| Crystal | Space group | System | Theory | Work function [eV] |
|---|---|---|---|---|
| Hf2ZrNbN4 | I-4m2 | (100) surface, 9.0 Å slab | r²SCAN | 2.31 |
| WRu2Si | P4/mmm | (110) surface, 8.1 Å film | MVS | 4.66 |
| Sc3Se | - | (001)-oriented slab, thickness ≈ 8 Å, In substituted for the outermost Sc | r²SCAN | 3.93 |
| Y6As5Bi | C2/m | (010) surface, 18.6 Å slab | BEEF-vdW | 3.89 |
| Ti3TaGa2C2 | P3m1 | (11-20) surface, 7.6 Å slab | r²SCAN | 3.27 |
| NbAu4 | I4/m | (100) surface, 9.6 Å slab | WC | 5.05 |
| Ag5Cu2 | R-3m | (11-20) surface, 7.0 Å film | BEEF-vdW | 4.40 |
| Sc5SnBi4 | I4/m | (110) surface, 6.6 Å slab | GGA-PBEsol | 4.37 |